When MgIn2S4 (P-1) is calculated with r2SCAN+rVV10, the intralayer electron effective mass is 0.23 m0, the electron DOS effective mass is 0.23 m0, the effective density of states for electrons at T = 300 K is 2.7e+18 per cm³, the energy difference between the first and second conduction bands is 0.67 eV, the hole effective mass is 1.9 m0 and the effective hole mass in the layer plane is 1.3 m0.